First-principles data

bismuth copper oxyselenide (P4/nmm, no. 129), neutral Bi-site vacancy by r2SCAN+rVV10 with the RPA's correction → RPA-corrected bismuth vacancy formation energy 1.91 eV